DFT results

CAM-B3LYP+SOC run on SnHg3S4 [P-43m], +2% biaxial strain in the (001) plane, other dimensions held finished: calculated direct gap Eg,dir = 4.100 eV
r²SCAN+D3(BJ) run on W2MoSe6 [P-6m2], -1.5% biaxial strain in the (0001) plane finished: calculated direct gap Eg,dir = 1.519 eV